First-principles data

compound & symmetry & case & theory & remark & result \\
\hline
OH-covered bixbyite-type In$_2$O$_3$(111) with 3.4 nm⁻² bridge-bonded OH, after one-for-one F-for-OH exchange of 2.3 OH nm⁻² & - & 1.78 nm² cell & rev-vdW-DF2//r2SCAN+rVV10 & - & shift of the vacuum level from the unmodified surface, relative to the potential deep in the slab 1.01 eV \\
H loss from CHCHCHCH* to give CHCHCCH* and H* on the Si-terminated (10$\bar{1}$1) facet of hexagonal-phase MoSi$_2$ & - & - & rev-vdW-DF2 & - & d$_{TS}$(C-H), breaking bond 1.62 Å; magnitude of the TS imaginary frequency with the slab atoms held fixed 1135 cm^-1; transition-state net Bader charge of the adsorbate -2.86 e; zero-point energy correction to the forward activation energy -0.18 eV \\
Cu$_2$O(100) with 5.6 bridging OH per 100 Å² (model for the native oxide on copper) & - & reaction O-H* + Mo(cht)(CO)3 → O-Mo(CO)3(cht·H)* (Mo(cht)(CO)3 = tricarbonyl(cycloheptatriene)molybdenum), 1.43 nm² cell & r2SCAN+rVV10 & - & length of the new H-C bond in the product 1.10 Å; length of the new Mo-O bond in the product 2.13 Å \\
monolayer MoS2, after adsorbing 2.9 F per nm² & - & removal of one surface atom as SF4(g), 1.40 nm² cell & r2SCAN+rVV10 & not checked against measurements; a rebuilt layer, which a real surface needn't reach; an upper bound; its electronic state is in doubt & ΔE$_{removal}$ at the most favorable site found, with any ligands drawn from the surface 8.20 eV \\
wurtzite BeO & P63mc & vanadium (V, which isn't a vacancy) on Be's site & r2SCAN with HSE06 band edges & this method missed its lab check & maximum stable charge state, q$_{max}$ 3 e \\
CH$_3$C(CH)C(CH$_2$)CH$_2$/Ru(10$\bar{1}$5) adsorption system & - & - & RPBE//rev-vdW-DF2 & the same calculation in rev-vdW-DF2 missed its lab check & ΔE$_{form}$ (ref. CH$_4$(g) and H$_2$(g)) 5.86 eV \\
low-density non-crystalline InGaZnO$_4$ (mass density 5.24 g/cm³) & - & In atom (bonded to 4 O and 1 H; to 5 O without the defect; 1.86 Å from the defect) at an O vacancy holding one H (charge +1; as H on metal; the missing O was bonded to 1 In and 2 Zn; nearest metals In at 1.9 Å, Zn at 2.2 Å, Zn at 2.3 Å, Zn at 3.3 Å and In at 4.1 Å) & LAK on r2SCAN geometries & such values missed their lab check, which had only other elements; a learned potential made the glass; includes a lasting rearrangement of the glass; the sign means little, as η is near 1 & ¹¹⁵In nuclear quadrupole coupling constant (C_Q) -108 MHz \\
silicon (100) surface in the 2×1 reconstruction with one fluorine atom at each end of every dimer & - & etch step (*O)(*Si)(*SiF)SiF + HF(g) → (*O)(*Si)SiF2 + *SiHF (HF breaking the Si-Si dimer bond; O inserted in one of its back bonds), 1.18 nm² cell & HSE06-D3(BJ)//r2SCAN+rVV10 & r2SCAN+rVV10 missed its lab check on barriers & energy barrier from the adsorbed reactants to the transition state 1.60 eV; saddle-point energy relative to the separated-reactant asymptote 1.33 eV; activation energy of the reverse reaction 3.10 eV \\
PtSi & Pnma & randomly placed Si vacancies, 3.0 per 100 lattice sites, or 6% of the Si sites & DFT (PBEsol) & the perfect host distorts too; part may come from the host's own distortion & r.m.s. atomic displacement √⟨u²⟩ relative to the lattice sites 0.07 Å; largest principal strain against the perfect crystal at equal volume (in any cell, uncertain by up to 2 points) 1.9 % \\
gas-phase dissociative ionization e⁻ + Ir(allyl)(CO) → Ir(allyl) + CO⁺ + 2 e⁻ & - & - & r2SCAN-D4//ωB97X-D3(BJ) & not checked against measurements & minimum energy thermochemically required for the reaction at 0 K 16.77 eV \\
clean (100)-oriented TiN surface & - & reaction MoOF4 → MoOF4* (between the inhibitors) at a full inhibitor layer of butanethiol (bound by BuSH → C4H9S* + ½ H2; 5.6 per nm²), less one molecule per cell,, 1.78 nm² cell, gas at 10 Pa & transition-state theory on optB88-vdW//r2SCAN+rVV10 & not checked against measurements; from a constrained structure, not a true saddle; the adsorbed precursor is ionized, so this holds only at about one per cell; the reference layer relaxed to a lower form; the top may be a constrained point on the way into the layer; with estimated vibrations & log k (base 10, k in s⁻¹) for the surface reaction from the adsorbed state at 400 °C 8.2 \\
SiC & F-43m & V on Si's site at the coherent twin boundary on (111), a rotation twin, charge +1 & PBEsol on r2SCAN geometries & not checked against measurements & dopant segregation energy at the site closest to the fault plane, taken from the side of the polar fault with the lower dopant energy, negative values meaning segregation is favored 0.119 eV; minimum segregation energy over sites near the planar fault, for the side of the polar fault on which the defect has the lower energy, negative if bound to the fault 0.031 eV \\
1L-NbOI$_2$ (NbOI$_2$-type) & - & at -4% biaxial strain, in a form with no polar shift, on the polar form's lattice & r2SCAN+rVV10 & not checked against measurements; it has no polar well & energy difference ΔE (this structure minus the polar one) 0.0 meV per 8-atom cell \\
Al(C2H5)3 adsorbed on Al-terminated RuAl(100) precovered with 1.9 tmm per nm² & - & 1.07 nm² cell, tmm: trimethylenemethane & RPBE//rev-vdW-DF2 & the same calculation in rev-vdW-DF2 missed its lab check on clean surfaces & adsorption energy ΔE$_{ads}$ (exothermic negative) 0.34 eV; change in adsorption energy relative to the clean surface (positive = weaker binding) 0.64 eV \\
HfSi & Pnma & (011) surface, outer planes as cut: Si2/Si2/Hf2/Hf2 at depths of 0.0/0.7/1.5/2.2 Å, axes: 6.9 × 3.8 × 5.2 Å & rev-vdW-DF2 & not checked against measurements & surface energy per unit area (at mid-range chemical potentials) 2.2 J/m^2; surface energy per unit area (Si-poor limit) 2.5 J/m^2; surface energy per unit area (Si-rich limit) 1.9 J/m^2 \\
pair of neutral He and Mg atoms in vacuum & - & lowest electronic state found, relative to the separate atoms & scalar-relativistic ωB97M-V & not checked against measurements & pair potential V(r) at r = 3.25 Å 0.033 eV \\
amorphous indium gallium zinc oxide with an atomic ratio of In:Ga:Zn = 1:3:6 & - & Ga atom (bonded to 4 O; 3.42 Å from the defect) at interstitial H (charge -1; as a hydroxyl; nearest metals Zn at 2.3 Å, Zn at 2.4 Å, Ga at 2.4 Å, Zn at 2.7 Å and Zn at 2.9 Å) & DFT (r2SCAN) & such values missed their lab check; a learned potential made the glass; metals trap two of the electrons, and in HSE06 such forms are almost never as stable as charge +1 & ⁷¹Ga quadrupole coupling C_Q (eQV_zz/h) -18.9 MHz; asymmetry parameter of the nuclear quadrupole interaction 0.61 \\
surface reaction H$_2$O_ads + I_ads → HI_ads + OH_ads on Si-terminated NiSi$_2$(111) & - & - & rev-vdW-DF2 & not checked against measurements & Δ$_r$E for separately adsorbed species 0.23 eV \\
wurtzite Al$_{0.75}$Sc$_{0.25}$N with 8.33% B on the cation sublattice & - & (0001) film at -1% biaxial strain, one quasi-random Al32Sc12B4N48 cell & DFT (LDA) & the same calculation in r2SCAN+rVV10 missed its lab check & ε∞ (E ⊥ c) 5.29; ε$_∞$,∥ 5.51 \\
initially bare Si0.5Ge0.5(100), with buckled dimers (p(2×2)), after adsorbing 0.8 HF per nm² & - & reaction HF(g) → HF(surface, split or whole), 1.23 nm² cell & RPBE//r2SCAN+rVV10 & r2SCAN+rVV10 missed its lab check on metals; one random arrangement of the alloy & ΔE$_r$ averaged over coverage from 0 to this value -1.95 eV \\
clean W(110) & - & reaction Hf(MeCp)2Me(OMe) → C14H19HfO* + H* (by C-H scission; Hf(MeCp)2Me(OMe) = methoxo(methyl)bis(methylcyclopentadienyl)hafnium) at a full inhibitor layer of butanethiol (bound by BuSH → C4H9* + S* + ½ H2; 2.7 per nm²), 1.48 nm² cell & r2SCAN+rVV10 & - & Bader partial charge on the reacting W atom in the transition-state structure 0.40 e; Bader partial charge on the reacting C atom in the transition-state structure 0.59 e; Bader partial charge on the reacting H atom in the transition-state structure -0.30 e \\
SiH$_3$OC(CH$_3$)(CHC(CH$_3$)(O))(a) → SiH$_2$OC(CH$_3$)(CHC(CH$_3$)(O))(a) + H(a) on CoSi$_2$ (110) with Co/Si termination & - & - & rev-vdW-DF2 & it probably has a faster way to split & d$_{TS}$(Si-H), breaking bond 1.62 Å; magnitude of the TS imaginary frequency with the slab atoms held fixed 332 cm^-1; transition-state net Bader charge of the adsorbate -1.56 e; zero-point energy correction to the forward activation energy -0.08 eV \\
Ir & Fm-3m & O trapped at a vacancy & RPBE on rescaled r2SCAN geometries & not checked against measurements & common logarithm of the vacancy content per matrix atom that puts half of the O in O–vacancy complexes at 100 °C -27.7; common logarithm of the vacancy content per matrix atom that puts half of the O in O–vacancy complexes at 400 °C -15.7; common logarithm of the vacancy content per matrix atom that puts half of the O in O–vacancy complexes at 800 °C -10.2 \\
gaseous SiBr(NMe2)2⁺ & - & singlet, cation of: bromobis(dimethylamido)silicon & ωB97X-D3(BJ) & - & Si partial atomic charge (Hirshfeld) 0.58 e; Br partial atomic charge (Hirshfeld) 0.09 e; Hirshfeld group charge per coordinated dimethylamide 0.16 e \\
Si (Fd-3m) with In on 3.12% of the Si sites (1.5×10²¹ cm⁻³) & - & periodic array of neutral dopants, at the undoped r2SCAN lattice, no spin-orbit coupling & TASK on r2SCAN geometries & not checked against measurements & change in energy with doping of the lowest level arising from valence band edge splitting -0.947 eV; spectral weight of the lowest sublevel of the split valence band edge 14 %; valence band edge shift due to doping (second split component from the bottom) 0.328 eV; SW of the 2nd-lowest VBM sublevel 83 % \\
AuAl & No. 11 & vacancy-mediated Al self-diffusion jump, 3.43 Å jump with fractional vector 0, -1, 0, from the 2e Al site whose nearest neighbor is Au at 2.61 Å to an equivalent one, cell with β = 92° & DFT (PBEsol) & not checked against measurements; the jump passes through an intermediate minimum & migration energy E$_m$ 0.55 eV \\
half-monolayer (2×1) phase of O in triply coordinated sites on Mo(110) & - & O atom (bonded to H and C, and to 2 Mo of the surface) of intact adsorbed iPrOH, coverage 0.89 per nm² & PBEsol ΔSCF on r2SCAN+rVV10 geometries & - & O 1s core-level binding energy relative to E$_F$ (calibrated against one experimental peak) 533.62 eV \\
pair of neutral Ni and Hg atoms in vacuum & - & lowest electronic state found & scalar-relativistic r2SCAN & - & relative energy E$_{rel}$ of the second-lowest vs. the lowest electronic configuration found at 2 Å 0.11 eV; relative energy E$_{rel}$ of the second-lowest vs. the lowest electronic configuration found at 2.2 Å 0.14 eV; relative energy E$_{rel}$ of the second-lowest vs. the lowest electronic configuration found at 2.4 Å 0.13 eV \\
amorphous In-Ga oxide (In:Ga = 2:1) & - & O atom (bonded to 1 In and 2 Ga; 2.83 Å from the defect) at an O vacancy holding one H (charge +1; as H on metal; the missing O was bonded to 3 In and 1 Ga; nearest metals In at 2.1 Å, Ga at 2.1 Å, In at 2.4 Å, In at 2.6 Å and In at 3.3 Å) & HSE06 on r2SCAN geometries & such values missed their lab check; a learned potential made the glass & C_Q(¹⁷O) 6.15 MHz \\
amorphous In-Ga oxide (In:Ga = 3:1) & - & O atom (bonded to 3 In and 1 Ga; to 2 In and 1 Ga without the defect; 2.70 Å from the defect) at an O vacancy (charge +2; the missing O was bonded to 4 In and 1 Ga; nearest metals Ga at 2.2 Å, In at 2.2 Å, In at 2.4 Å, In at 2.5 Å and In at 2.6 Å) & DFT (r2SCAN) & such values missed their lab check; a learned potential made the glass; includes a lasting rearrangement of the glass & C_Q(¹⁷O) 2.71 MHz; asymmetry parameter of the nuclear quadrupole interaction 0.33 \\
bilayer of α-In2Se3 (fourfold side down) on α-In2Se3 (fourfold side up) midway between AcBbA BcCaB and AcBbA CaAbC stacking & - & at -4% biaxial strain, sites lettered from the bottom, anions in capitals & r2SCAN+rVV10 & not checked against measurements; a layer's own planes slip at some shifts, so it may keep its form only by symmetry & energy difference from the AcBbA BcCaB-stacked bilayer 15.35 meV per unit cell; perpendicular distance between facing atomic planes of neighbouring layers 3.311 Å \\
a-Si$_3$N$_4$ with an areal density of 4.3 per nm² for NH$_2$ and 4.3 per nm² for NH & - & reaction [C5H7O2]* + Mo(PhEt)2 → [C5H7O2]Mo(PhEt)* + PhEt (Mo(PhEt)2 = bis(ethylbenzene)molybdenum) at a full inhibitor layer of acetylacetone (enol) (bound by Hacac + NH2* → C5H7O2* + NH3; 3.4 per nm²), less one molecule per cell,, 1.16 nm² cell & HSE06-D3(BJ)//r2SCAN+rVV10 & not checked against measurements; crowded by its periodic images; from a constrained structure, not a true saddle; its edge-sharing tetrahedra may be unusually reactive; one patch of a glass that a learned potential made; the slab has a lower form; the top may be a constrained point on the way into the layer & E$_a$ from the adsorbed state 1.64 eV \\